DFT results

interstitial O near the interface of SiO2 on Si(001) under 1.5% biaxial compression (8.1 Å into the Si from interface 1, bonded to 2 Si at charge 0, Fermi level at the VBM of Si, against O2 molecules) was studied in DFT-HSE06 (remark: one site in one model; not converged with the cell's size; not checked against measurements), where its formation energy (q = 0) equals -2.72 eV. Pt(PF3)4 adsorbed on α-cristobalite SiO2(101) with 4.9 single silanols per nm² (coverage 0.61 per nm², intact) was studied in r²SCAN+rVV10, where its surface deformation energy equals 0.03 eV, its E(adsorbate in adsorbed geometry) − E(relaxed free adsorbate) equals 0.03 eV, its interaction energy between the deformed adsorbate and the deformed surface equals -0.79 eV and its nonlocal vdW term of the adsorption energy equals -0.47 eV.